formula & symmetry & case & method & remark & result \\
\hline
vanadium solute at the Σ5 (310)[001] coincidence-site-lattice symmetric tilt boundary in bcc molybdenum & - & one solute atom per 0.78 nm² & PBEsol & only its sign in r2SCAN was checked against measurements & Rice-Wang embrittlement energy per solute atom, signed negative for embrittlers and positive for cohesion enhancers, solute at its lowest-energy site on either fracture surface -0.07 eV \\
hydroxylated m-HfO2(001) at a bridging OH coverage of 7.6 nm⁻² & - & O atom (bonded to C, and to Hf of the surface) of intact adsorbed acetic acid, coverage 0.95 per nm² & PBEsol ΔSCF on r2SCAN+rVV10 geometries & its lab check passed, but had no case like this; at best metastable, as a reacted form is lower & O 1s core-level binding energy (CLBE, from the surface's pre-adsorption vacuum level, aligned to one measured peak) 537.86 eV; O 1s chemical shift referenced to the substrate's own O 1s line 2.46 eV \\
anatase TiO2 (I41/amd) with Cl on 3.12% of the O sites (1.8×10²¹ cm⁻³) & - & periodic array of neutral dopants, at the undoped r2SCAN lattice, site symmetry m, no spin-orbit coupling & LAK on r2SCAN geometries & not checked against measurements; the Fermi level is uncertain & electron Fermi energy referenced to the conduction band edge 0.412 eV \\
tetragonal SrTiO3(001) with TiO2 termination, initially bare, after uptake of 7.4 HF/nm² & - & reaction HF(g) → HF(surface, split or whole), 1.21 nm² cell & r2SCAN+rVV10 & not checked against measurements; a rebuilt layer, which a real surface needn't reach & mean energy of reaction for building up this coverage from zero -1.86 eV; mean ΔE_rxn from 5.0 nm⁻² up to this coverage -1.55 eV \\
the reaction RhH(PF3)4* → RhH(PF3)3* + PF3* on Rh(111) precovered with 5.7 NH per nm² & - & 1.57 nm² cell & r2SCAN+rVV10//rev-vdW-DF2 & the same calculation in rev-vdW-DF2 missed its lab check on clean surfaces' barriers; the slab's lower magnetic state isn't used; it binds differently on the clean surface; the clean surface's value is doubtful & TS energy shift, covered minus clean surface, gas-referenced 0.34 eV \\
alpha-quartz silicon(IV) oxide & P3221 & Ga–Al defect pair (Ga_Si–Al_Si), charge -1, spin 1/2, about C1 symmetry, nucleus: Ga with 4 O at 1.78 to 1.90 Å, part of the defect, 1.9 Å from the atom with the most spin & r2SCAN on HSE06 geometries & the isotropic part lacks core polarization; in a test radical the isotropic part was over 25% off the all-electron value & gallium-69 contact hyperfine constant -83.7 MHz; axial hyperfine coupling constant b of ⁶⁹Ga (with A∥ = a + 2b) 1.88 MHz \\
Ge(111):Cl with one Cl on every top-layer Ge atom, plus 9.6 adsorbed Cl per nm² & - & reaction Cl(g) → Cl(surface), 1.25 nm² cell & RPBE//r2SCAN+rVV10 & r2SCAN+rVV10 missed its lab check on metals; a rebuilt layer, which a real surface needn't reach & mean energy of reaction for building up this coverage from zero -2.24 eV \\
exchange reaction YCl3(g) + Al(C2H5)3(g) → Y(C2H5)Cl2(g) + Al(C2H5)2Cl(g) & - & - & collision-limit rate theory on CCSD(T)//ωB97X-D3(BJ) & not checked against measurements; no saddle was found, and the real rate may be far lower; the pair may be trapped as a complex & log10 of an upper limit on the rate constant (cm³ molecule⁻¹ s⁻¹) at 100 °C in the high-pressure limit -15.4; log10 of an upper limit on the rate constant (cm³ molecule⁻¹ s⁻¹) at 200 °C in the high-pressure limit -13.9; log10 of an upper limit on the rate constant (cm³ molecule⁻¹ s⁻¹) at 300 °C in the high-pressure limit -12.9; log10 of an upper limit on the rate constant (cm³ molecule⁻¹ s⁻¹) at 400 °C in the high-pressure limit -12.2 \\
reaction Al(CH3)* → Al* + CH3* on Al/Cu-terminated η2-CuAl(001) (axes b < c < a) & - & - & RPBE//rev-vdW-DF2 & - & reaction barrier measured from the adsorbed reactant 0.63 eV \\
wurtzite beryllium monoxide & - & Pt in an interstitial position & r2SCAN & - & r_min(Pt–Be), charge state q = -4 2.01 Å \\
amorphous InGaZnO4 of low density (5.53 g/cm³) & - & Zn atom (neighbours O at 1.94 and 2.02 Å; H at 1.58 Å; nearest metal Ga at 2.72 Å; 1.58 Å from the defect) at an O vacancy with one H 2.3 Å away (charge 0; as H on metal; the missing O was bonded to 1 Ga and 2 Zn; the metals nearest to the vacant site are Ga at 1.6 Å, Zn at 2.0 Å, Zn at 2.7 Å, Ga at 3.0 Å and Ga at 3.7 Å) & r2SCAN & not checked against measurements; a learned potential made the glass; the structure isn't a minimum in HSE06; it may ionize in a larger cell; the isotropic part lacks core polarization; this form is never the stable one in HSE06 & isotropic part of the ⁶⁷Zn hyperfine interaction -18.6 MHz; ⁶⁷Zn hyperfine coupling Axx (smallest-magnitude principal value) -1.0 MHz; principal ⁶⁷Zn HFCC (middle in magnitude) -24.1 MHz; largest-magnitude principal component of the zinc-67 hyperfine interaction -30.6 MHz \\
clean W(110) & - & Cl atom (bonded to 3 W of the surface) of the adsorbed product of the step AlCl3 → AlCl2* + Cl*, coverage 0.88 per nm² & RPBE ΔSCF on r2SCAN+rVV10 geometries & its lab check passed, but had no case like this; the product may have lower forms & Cl 2p3/2 core-level binding energy relative to EF (calibrated against one experimental peak) 199.63 eV \\